1. GeS₂ in the amorphous state, one CO2 molecule, at one cell's bottleneck, centred 1.87 Å from the nearest atom of the undisturbed glass, closest contact O to S 2.87 Å: r²SCAN+rVV10 (remark: not checked against measurements; a learned potential made the glass; a structure isn't fully relaxed) activation energy for diffusion, from the most stable site to the top of the easiest path through the glass 0.75 eV
2. ZnSnO₃ in the amorphous state, one Ne atom, at one cell's bottleneck, in a ring of 4 Sn, 1 Zn and 5 O atoms, centred 1.63 Å from the nearest atom of the undisturbed glass, closest contact Ne to O 2.20 Å: r²SCAN+rVV10 (remark: not checked against measurements; a learned potential made the glass; the energy may include a settling of the glass; a lower site may be missing) activation energy for diffusion, from the most stable site to the top of the easiest path through the glass 1.57 eV
3. Hf₂Si₂O₅N₂ in the amorphous state, one triplet O2 molecule, at one cell's bottleneck, in a ring of 2 Hf, 4 Si, 2 N and 4 O atoms, centred 1.84 Å from the nearest atom of the undisturbed glass, closest contact O to O 2.32 Å: PBE0-D3(BJ) on r²SCAN+rVV10 geometries (remark: not checked against measurements; a learned potential made the glass; the search can miss sites where the gas takes an electron or reacts; for the intact gas, which may also react with the glass; the gas is partly an ion, which semilocal DFT favours; some of the gas's spin passes to the glass) activation energy for diffusion, from the most stable site to the top of the easiest path through the glass 2.10 eV
4. La₂Si₂O₇ in the amorphous state, one H2O molecule, at one cell's bottleneck, in a ring of 2 La, 4 Si and 6 O atoms, centred 1.7 Å from the nearest atom of the undisturbed glass, closest contact H to O 1.52 Å: r²SCAN+rVV10 (remark: not checked against measurements; a learned potential made the glass; for the intact gas, which may also react with the glass; a lower path may be missing; the energy may include a settling of the glass; a lower site may be missing) activation energy for diffusion, from the most stable site to the top of the easiest path through the glass 1.83 eV
5. Si₃₀B₈O₇₂ model of borosilicate glass with four B for every 15 Si, one CO2 molecule: rev-vdW-DF2 on r²SCAN+rVV10 geometries (remark: not checked against measurements; the glass is a bond-switching model; in some cells a lower site may be missing) median Ea for diffusion (highest transition state on the easiest route through the glass vs. the most stable site, n = 5 cells) 1.28 eV
6. amorphous LaAlO3, one Kr atom, at one cell's bottleneck, in a ring of 2 Al, 2 La and 4 O atoms, centred 2.11 Å from the nearest atom of the undisturbed glass, closest contact Kr to O 2.54 Å: r²SCAN+rVV10 (remark: not checked against measurements; a learned potential made the glass; bonds of the glass change; a lower path may be missing; the energy may include a settling of the glass) activation energy for diffusion, from the most stable site to the top of the easiest path through the glass 2.97 eV
7. TiSi₂O₆ in the amorphous state, one Ne atom, at one cell's bottleneck, in a ring of 2 Ti, 4 Si and 6 O atoms, centred 1.91 Å from the nearest atom of the undisturbed glass, closest contact Ne to O 2.45 Å: r²SCAN+rVV10 (remark: not checked against measurements; a learned potential made the glass; counted from a lower form of the glass) activation energy for diffusion, from the most stable site to the top of the easiest path through the glass 0.52 eV